L12 TiAl3 in Pm-3m, Fe substituting for Ti, 1 in 8 by HISS => density of states within about 0.4 eV of the Fermi energy 0.365 states/eV per atom, near-E_F spin polarization -7.11 %, total magnetic moment per cell 5.688 μB, largest atomic spin magnetic moment 3.063 μB
monoclinic BaRh₄SO₇ in Cm, close dopant pair by OFR2 (remark: doubtful: it includes the strain energy of another functional's geometry) => pairwise interaction energy ΔE_int (positive = repulsive) 0.044 eV
CoPtCu2 in I4/mmm, (100) surface, 7.3 Å film by PBEsol+DMFT => largest screened d-shell local moment in the paramagnetic phase 1.890 μB, largest instantaneous d-electron local moment 1.968 μB
hexagonal TaSn₂(11-20) surface in P6₂22, 8.9 Å thin film by HSE06 => density of states within about 0.2 eV of the Fermi energy 0.404 states/eV per atom
rhombohedral CoPtNiAl in R3m by PBEsol+DMFT => calculated energy band gap 0.00 eV
tetragonal Zn₂GeTe₄ in I-42m, point defect Te_Zn⁰, 35-atom supercell by r2SCAN => average outward displacement of the defect's nearest neighbors 0.380 Å, maximum host-atom displacement Δr_max 0.405 Å
monoclinic Cu₂CdSiS₃Se(010) surface in Cm, 7.7 Å thin film by r2SCAN+D3(BJ)-ATM => specific surface energy 0.72 J/m^2
tetragonal HfSiO₄ (hafnium(IV) silicate) in I4₁/amd, point defect Au_Hf, site fraction 1/8 by PBEsol => ΔE_sub 14.16 eV
triclinic Ba₆PtAs₂ in P-1, point defect Co_Pt, site fraction 1/4 by r2SCAN+rVV10 => density of states within about 0.4 eV of the Fermi energy 0.649 states/eV per atom
orthorhombic VCr(110) surface in Imma, 4.7 Å thin film by r2SCAN => workfunction 3.98 eV
orthorhombic Ta₄GaTe₂Se₂S₄ in Imm2 by PET-MAD-S 1.6 (machine-learned potential) => cell volume per atom 23.1 Å3/atom
BaPtIrGe2 in I-4m2, neutral Ir vacancy, 25-atom cell, from the pure elements by N12 (remark: doubtful: it includes the strain energy of another functional's geometry) => defect formation energy 1.18 eV
KBr2 in C2/m by HSE06 => calculated energy band gap 3.41 eV
monoclinic Hf₈C₂N₃ in C2/m by optPBE-vdW => density of states within about 0.4 eV of the Fermi energy 0.445 states/eV per atom
Co2NiPt3Si6 in Pm by PET-OMat-S (machine-learned potential) => G_Hill 66.70 GPa, polycrystalline Young's modulus (Hill) 178.8 GPa, highest Γ-point phonon frequency of the simulation cell 426.6 cm^-1, mixing enthalpy with respect to P21/m CoNi₂Si₃ and P21/m CoPt₂Si₃ 11.27 meV atom⁻¹, Hill-averaged Poisson ratio 0.340, speed of sound (longitudinal, polycrystalline) 5.297 km s⁻¹
Sr2Ga2Ge in C2/m, (010) surface, 8.4 Å film by PBEsol => workfunction 3.38 eV
TlSe-type In₀.₅Ga₀.₅Te, point defect S_Te, S doping level: 6.25% by r2SCAN => lattice constant a 8.523 Å, cell parameter along the c axis 6.734 Å, mean dopant-site bond length (CN = 2) 2.302 Å, volume change per atom -1.140 %
trigonal BaBePH in P3m1 by PET-MAD-S 1.6 (machine-learned potential) => G_Hill 43.99 GPa, polycrystalline Young's modulus (Hill) 106.3 GPa, elastic modulus C11 122.2 GPa, elastic modulus C12 24.30 GPa, elastic modulus C13 36.75 GPa, elastic modulus C33 107.2 GPa
monoclinic ordered Sn₀.₂Ge₀.₈S₀.₂Te₀.₄Se₀.₄ in Pm by r2SCAN (remark: doubtful: it includes the strain energy of another functional's geometry) => mixing enthalpy with respect to R3m SnGe₄SSe₄ and R3m SnGe₄STe₄ 8.242 meV atom⁻¹
orthorhombic Cs₄AuBr₃ in Cmmm, point defect Br_Au⁰, supercell size: 32 atoms, reference: pure elements by HSE06 => defect formation energy -3.45 eV
tetragonal Ta₃W₂Mo in P4/mmm by N12 => cell volume per atom 16.5 Å3/atom
rhombohedral ZnMn₃O₇ in R-3, point defect Li_Zn, site fraction 1/4 by vdW-DF-cx (remark: not the ground state) => total magnetic moment per cell 35 μB, largest atomic spin magnetic moment 2.678 μB
Sr3Pd6Sn3As2P in Fmm2 by r2SCAN => heat of formation -0.80 eV per atom
cubic LiNbIrAl in F-43m, point defect Vac_Li⁰, 32-atom supercell by BEEF-vdW => calculated energy gap between occupied and unoccupied states 0.000 eV